Simulation summary

NH3* + I* → NH2* + HI* step on the (101) facet of θ-phase CuAl2 with Al/Cu termination by optB88-vdW//rev-vdW-DF2 (remark: the same calculation in rev-vdW-DF2 missed its lab check; only an estimate, as no saddle converged) => activation energy relative to the separately adsorbed reactants 1.56 eV
Langmuir–Hinshelwood step Si2H6* + Cl* → SiH3SiH2* + HCl* on Cl-precovered (9.2 Cl per nm²), Si-terminated TaSi2(10-12), 1.53 nm² cell by RPBE//rev-vdW-DF2 (remark: the surface itself rearranges; the layer rearranges into a lower form than its reference; it may split as it lands; the layer rearranges into a higher form than its reference, and a lower one may exist; an adsorbed state may be short-lived; the layer has a lower arrangement that the search missed; the barrier may be too high, as the path starts above the reactants' lowest state; may include a further rebuilding of the surface; the layer is metastable) => activation energy relative to the separately adsorbed reactants 3.52 eV
reaction H2O* + O* → 2 OH* on Si-terminated Mo3Si(110) precovered with 11.8 O per nm², 1.35 nm² cell by RPBE//rev-vdW-DF2 (remark: the surface itself rearranges; an adsorbed state may be short-lived; the layer has a lower arrangement that the search missed; the layer rearranges into a higher form than its reference, and a lower one may exist; a lower minimum lies just before the saddle; the top lies below the separated reactants or products) => activation energy relative to the separately adsorbed reactants -0.07 eV
elementary step SiH4(ads) + I(ads) → SiH3(ads) + HI(ads) on tetragonal MoSi2(110) (Mo/Si termination) by RPBE//rev-vdW-DF2 => activation energy relative to the separately adsorbed reactants 1.52 eV
the reaction cod* + O* → cyclo[CCH2CH2CHCHCH2CH2CH]* + OH* on Ir(100), cod: 1,5-cyclooctadiene by RPBE//rev-vdW-DF2 => activation energy relative to the separately adsorbed reactants 0.86 eV
elementary reaction Ta(CH3O)4N* + H* → Ta(CH3O)3N* + CH3OH* on ε-TaN(10-11) with N termination by rev-vdW-DF2 (remark: this method missed its lab check; the saddle is only one stage's, and another may be higher; a lower path, on which other bonds change too, may exist; a much lower path may exist; DFT didn't follow the whole path) => activation energy relative to the separately adsorbed reactants 1.95 eV
surface step CH2C(O)O* + O* → CHC(O)O* + OH* on the (111) face of platinum by optB88-vdW//rev-vdW-DF2 (remark: the same calculation in rev-vdW-DF2 missed its lab check) => activation energy relative to the separately adsorbed reactants 1.32 eV
the reaction RuF5* + Si* → RuF4* + SiF* on Ru/Si-terminated CsCl-type RuSi(110) precovered with 14.4 Si per nm², 0.97 nm² cell by RPBE//rev-vdW-DF2 (remark: an adsorbed state may be short-lived; it may split as it lands; the surface itself rearranges; the barrier may be far too high, as the path may not begin at the reactant's lowest pose; the path may rise further; only an estimate, as no saddle converged) => activation energy relative to the separately adsorbed reactants 1.45 eV
the reaction HCl* + O* → OH* + Cl* on Ni(111) by rev-vdW-DF2 (remark: this method missed its lab check; the path may rise further; only an estimate, as no saddle converged; the top lies below the separated reactants or products) => activation energy relative to the separately adsorbed reactants -0.07 eV
reaction ZrCp2Cl2* + AlI2* → ZrCp2Cl* + AlClI2* on Al-terminated D023-ZrAl3(110) by RPBE//rev-vdW-DF2 (remark: a lower minimum lies just before the saddle) => activation energy relative to the separately adsorbed reactants 0.49 eV
surface reaction NH3_ads + O_ads → NH2_ads + OH_ads on Si-terminated Mo5Si3(110) by optB88-vdW//rev-vdW-DF2 (remark: the same calculation in rev-vdW-DF2 missed its lab check; the barrier may be too low, as DFT didn't follow the whole path) => activation energy relative to the separately adsorbed reactants 0.91 eV
elementary step MoBr4* + B* ⟶ MoBr3* + BBr* on B-precovered Mo(110) at 23.2 B per nm², 1.12 nm² cell by rev-vdW-DF2 (remark: this method missed its lab check on clean surfaces' barriers; the path may rise further; only an estimate, as no saddle converged) => activation energy relative to the separately adsorbed reactants 0.61 eV